{"compound": "free-standing (1̄11) slab of monoclinic (P21/c) Hf₀.₅Zr₀.₅O₂ with 6 cation layers", "system": "alternate hafnium and zirconium planes, bare faces, 1 calcium in place of hafnium and 1 oxygen vacancy per 44 Å² cell, dopants in the first cation layer from the surface", "method": "r2SCAN on r2SCAN+rVV10 geometries", "remark": "the same calculation in r2SCAN+rVV10 missed its lab check", "Ca segregation energy relative to the film center, negative when favorable [eV per Ca]": -2.089}